DFT results

crystal & space group & functional & result \\
\hline
wurtzite BrLi & - & DFT (r2SCAN) & C$_{11}$ 30.9 GPa; C$_{12}$ 17.1 GPa; C$_{13}$ 15.2 GPa; C$_{33}$ 32.5 GPa; C$_{44}$ 6.9 GPa \\
Ag$_{8}$CaZn$_{4}$ & I4/mmm & DFT (r2SCAN) & ε$_{1}$ at 633 nm -20; imaginary part of the dielectric function at 633 nm 11 \\